Simulation summary

HSE gives SnSc6Si2Se3 [C2/m, monoclinic] a calculated band gap including spin-orbit coupling of 0.00 eV.
r²SCAN predicts that Ca2YAu2 [P4/mbm] has a calculated band gap including spin-orbit coupling of 0.00 eV.
r²SCAN gives Zr3Ir2Zn [P4/mmm] a calculated band gap including spin-orbit coupling of 0.00 eV.
r²SCAN predicts that TaSc3N4 [Cmmm, orthorhombic] has a calculated band gap including spin-orbit coupling of 0.00 eV.
HSE predicts that IrBiTe [P21/c, monoclinic] has a calculated band gap including spin-orbit coupling of 0.00 eV.
HSE predicts that PdIrSb [P21/m, monoclinic] has a calculated band gap including spin-orbit coupling of 0.00 eV.
r²SCAN predicts that Rh6ZrHf [P4/mmm, tetragonal] has a calculated band gap including spin-orbit coupling of 0.00 eV.
HSE gives Zn3CaRb4F12 [Im-3m, cubic] a calculated band gap including spin-orbit coupling of 6.96 eV.
r²SCAN gives Ir3VY2 [R-3m, rhombohedral] a calculated band gap including spin-orbit coupling of 0.00 eV.
r²SCAN predicts that Ir2ScYGe4 [Immm, orthorhombic] has a calculated band gap including spin-orbit coupling of 0.00 eV.
r²SCAN+U+rVV10 gives AuMnI6 [C2/m, monoclinic] a calculated band gap including spin-orbit coupling of 0.00 eV.
r²SCAN predicts that Pu3CSb [Pm-3m] has a calculated band gap including spin-orbit coupling of 0.00 eV.
r²SCAN+rVV10 predicts that Ca5Sb4 [Cmce] has a calculated band gap including spin-orbit coupling of 0.00 eV.
HSE gives SnSiTe3 [P-31m] a calculated band gap including spin-orbit coupling of 0.00 eV.
r²SCAN gives CaRhBi [Pnma] a calculated band gap including spin-orbit coupling of 0.00 eV.
HSE predicts that Bi2Sc2Na2O [I4/mmm, tetragonal] has a calculated band gap including spin-orbit coupling of 0.00 eV.